Computed values

Task: estimate the PBEsol result for a neutral Na vacancy (9-fold site) in Na6GeSe in P-6m2 (24-atom cell, from the pure elements).
Answer: defect formation energy 0.76 eV

Q: What does LDA give for the $\mathrm{Va_{S}}^{×}$ defect (next to 3 Zr) in TiZrS$_{2}$Se$_{2}$ in P3m1 (biaxially strained by -3% in the (0001) plane, supercell of 24 atoms, pure-element chemical potentials) (remark: doubtful: it includes the strain energy of another functional's geometry)?
A: The defect formation energy is 3.37 eV.